First-principles data

transition-state theory on optB88-vdW//r²SCAN+rVV10 run on methylated a-SiO2 representing SiOCH, with surface densities of 2.8 nm⁻² for Si-CH3 and 1.4 nm⁻² for OH, reaction [C4H12NSi]* + Ru(C6H6)(chd) → [C4H12NSi]Ru(C6H6)* + chd (Ru(C6H6)(chd) = (benzene)(1,3-cyclohexadiene)ruthenium) at a full inhibitor layer of bis(dimethylamino)dimethylsilane (bound by SiMe2(NMe2)2 + H* → SiC4H12N* + C2H7N; 0.7 per nm²), 1.45 nm² supercell, gas pressure 10 Pa (remark: not checked against measurements; from a constrained structure, not a true saddle; one patch of a glass that a learned potential made; the products lie above the transition state; the slab may have a lower form; with estimated vibrations) finished: log10 of the net rate per site in s⁻¹, ignoring competing reactions (150 °C) = -22.3, log10 of the net rate per site in s⁻¹, ignoring competing reactions (250 °C) = -17.8, log10 of the net rate per site in s⁻¹, ignoring competing reactions (350 °C) = -15.0